Si self-diffusion in bulk diamond-cubic Si, charge 0 / DD-PBE0 (remark: not checked against measurements; not relaxed in its magnetic state) / Si vacancy formation energy 3.92 eV
sinoite (Si₂N₂O), Cr substituting for Si (Cr_{Si}), total spin moment of 1 μB in the +1 charge state and 2 μB in the 0 charge state / r2SCAN (remark: this method missed its lab check) / (+1/0) donor level above the valence band 0.59 eV / (+1/0) donor level below the conduction band 5.04 eV
TiN(111) slab capped by a complete layer of NH in place of the next N plane, Si atom (in ClH2Si; bonded to 2 H and Cl, and to N of the surface) of the adsorbed product of the step N-H* + SiH2Cl2 → N-SiH2Cl* + HCl, coverage 1.08 × 10¹⁴ cm⁻² / PBEsol ΔSCF on r2SCAN+rVV10 geometries (remark: its lab check passed, but had no case like this; an idealized termination; the product may have lower forms) / Si 2p3/2 binding energy (referenced to the Fermi level, calibrated to one measured line) 101.52 eV
IrAl₃ (011̄2) (No. 194), Na3As-type structure, 16.0 Å slab, relaxed in the 1×1 cell, cut between atomic planes 0.89 Å apart, with Ir and Al outermost on both sides, for the outermost Al atom / r2SCAN / out-of-plane displacement Δz from the bulk site (positive outward) -0.14 angstrom / lateral atomic relaxation from the bulk-truncated position 0.40 angstrom / Bader charge 1.51 e / d_min(Al-Ir) 2.615 angstrom
ScAl7N8 (Cm), Ce on Sc's site, an ordered alloy / HSE06 (remark: not checked against measurements) / zero-phonon energy for hole capture at a centre of charge 0 2.90 eV / reorganization energy for hole capture by the q = 0 defect 0.80 eV / mean phonon energy of the q → q + 1 hole-capture transition with q = 0 84 meV / HR factor S, lower limit (h⁺ capture, charge state 0) 9.6 / classical barrier for nonradiative hole capture in charge state 0 1.37 eV / peak emission energy Eem for hole capture at charge 0 (if radiative) 2.10 eV
shorted metal/Al₀.₆₇Sc₀.₃₃N/metal structure ((0001)-oriented wurtzite film, Ru(0001) electrodes), 8 cation planes thick, ordered alloy with zigzag chains of the rarer cation, hcp Ru strained to fit the film, abrupt single-domain model, with 1 N added for each outermost cation at its top interface, polarized away from the top interface / r2SCAN+rVV10 (remark: not checked against measurements) / top-contact Schottky barrier for electrons minus that of the stoichiometric contact 1.03 eV
Al(CH3CH(CH2)CH3)2(dmap) adsorbed on Al/Cu-terminated η2-CuAl(001) (axes b < c < a), dmap: 1-dimethylamino-2-propoxide / detailed balance with unit sticking on r2SCAN+rVV10//rev-vdW-DF2 (remark: the same calculation in rev-vdW-DF2 missed its lab check on binding energies) / log10 of the rate constant for desorption in s⁻¹ at 200 °C -6.5 / log10 of the rate constant for desorption in s⁻¹ at 300 °C -2.0 / log10 of the rate constant for desorption in s⁻¹ at 400 °C 1.2
H_O in a-InSiO (In:Si = 14:1), q = -1, H–In = 1.77 and 1.98 Å, nearest O at 2.53 Å from H / r2SCAN (remark: a learned potential made the glass; this method's wavenumbers just missed their lab check) / highest harmonic vibrational frequency of H 1675 cm-1 / q_Bader(H) -0.41 e
AlP (F-43m) with 6.25% of the Al atoms replaced by Be (1.5×10²¹ cm⁻³), regularly spaced neutral dopants, constrained to the pristine r2SCAN cell, no SO coupling / r2SCAN (remark: not checked against measurements) / Fermi level position below the valence band maximum of the undoped host at the same hole concentration with a jellium background 0.206 eV
SiH₃Cl* → SiH₃* + Cl* step on CsCl-type RuSi(110) with Ru/Si termination and a PF₃ precoverage of 3.1 nm⁻², supercell area of 0.97 nm² / harmonic transition-state theory on optB88-vdW//rev-vdW-DF2 (remark: the same calculation in rev-vdW-DF2 missed its lab check on clean surfaces' barriers; the barrier may be too high, as the path starts above the reactants' lowest state) / log10 of the reverse reaction rate per site in s⁻¹ at unit coverages and 300 °C 7.7 / log10 of the reactive sticking probability at 300 °C, assuming no blocking by the layer -0.3
O interstitial near the amorphous SiO₂/amorphous InGaZnO₄ interface, within amorphous InGaZnO₄ at 4.7 Å from interface 1, bonding changes from 1 In + 1 O + 1 Zn at charge +2 to 1 Ga + 1 In + 1 Zn at charge -2 / r2SCAN (remark: one site in one model; not converged with the cell's size; the same calculation in HSE06 missed its lab check) / effective correlation energy U for defect charge q = -1 -0.73 eV
intermediate of the gas-phase silylation Ni(CH2CHCH2)Cp + Si2Cl6 → Ni(SiCl3)Cp + SiCl3CH2CHCH2, singlet spin state, its reacting bonds limited to the old nickel–carbon and the new nickel–silicon / PBE0-D3(BJ)//ωB97X-D3(BJ) (remark: not checked against measurements) / enthalpy at 298 K with respect to the infinitely separated reactants -22.3 kJ/mol
reaction Ru(C6H6)(chd)(g) + 6 NH3(g) → Ru(s) + C6H6(g) + 6 HCN(g) + 10 H2(g), chd: 1,3-cyclohexadiene / ωB97M(2) with measured sublimation enthalpies (remark: the same calculation in ωB97M-V missed its lab check) / reaction enthalpy at 298 K 9.99 eV
Al3-coordinated Se that takes the place of an N dangling-bond atom near the interface of Al₂O₃ deposited on Al₀.₂₅Ga₀.₇₅N(0001), in the Al₀.₂₅Ga₀.₇₅N, 1.3 Å away from interface 2 with Al₂O₃, nitrogen face (0001̄) / TASK (remark: one site in one model; shallow levels aren't counted; the carrier is trapped on other atoms nearby) / q(EF = E_VBM), Al₀.₂₅Ga₀.₇₅N 1 e / charge state with the lowest formation energy for EF at the CBM of Al₀.₂₅Ga₀.₇₅N 0.00 e
amorphous In-Zn oxide (In:Zn = 5:1), O atom (bonded to 1 In and 3 Zn; 2.51 Å from the defect) at an O vacancy holding two H (charge 0; as two H on metals; the missing O was bonded to 2 In and 1 Zn; nearest metals Zn at 2.0 Å, In at 2.2 Å, In at 2.5 Å, Zn at 2.7 Å and In at 3.5 Å) / HSE06 on r2SCAN geometries (remark: such values missed their lab check; a learned potential made the glass; includes a lasting rearrangement of the glass) / electric quadrupole coupling constant C_Q of the O-17 nucleus 1.18 MHz
unmodified ZrO₂(001) in the monoclinic phase, ordered monolayer of the sulfonic acid C12H26O3S (R-SO3H → RSO3* + H*, R = dodecyl, H* on a surface anion), packing density 2.48 molecules/nm², 2 per supercell / rev-vdW-DF2 (remark: not checked against measurements; the surface may rebuild to a lower form; includes a rearrangement of the surface) / monolayer formation energy per molecule from the uncoated substrate and the vapor (negative values favorable) -3.62 eV / monolayer formation energy per unit area from the uncoated surface and the gas (negative if favourable) -9.0 eV/nm²